| Crystal | Case | Method | Remark | Binding energy Eb of the oxygen 1s level with respect to the vacuum level of the surface without adsorbates (calibrated to one measured line) [eV] | O 1s core-level shift with respect to the substrate line [eV] | Initial-state contribution to the substrate-referenced oxygen 1s binding-energy shift [eV] | Core-hole screening contribution to the O 1s BE shift relative to the substrate signal [eV] |
|---|---|---|---|---|---|---|---|
| OH-terminated α-cristobalite SiO2(101) bearing 4.9 single Si–OH groups per square nanometer | O atom (in C3H11HfO6Ti; bonded to C and Ti; one of 2 alike) of the adsorbed product of the step Hf-O-H* + Ti(OMe)4 → Hf-O-Ti(OMe)3* + MeOH (earlier: HfCl4 binds at O-H and loses Cl as HCl, then H2O replaces the grafted group's Cl with OH, releasing HCl (three times)), θ = 0.61 nm⁻² | r2SCAN ΔSCF on r2SCAN+rVV10 geometries | its lab check passed, but had no case like this; the product may have lower forms | 537.56 | -0.41 | 0.18 | -0.59 |
| Al2O3 (amorphous, 7.2 surface OH per nm²) | surface O atom (bonded to 3 Al; accepting an H bond from O; 2.9 Å below the adsorbate-free surface's top heavy atom) beside intact adsorbed WOCl4, θ = 0.90 nm⁻² | r2SCAN ΔSCF on r2SCAN+rVV10 geometries | its lab check passed, but had no case like this; one small patch, and a learned potential made the glass; the surface is metastable, as it has a lower form; a bond of the surface opens | 535.85 | -0.18 | -0.19 | 0.01 |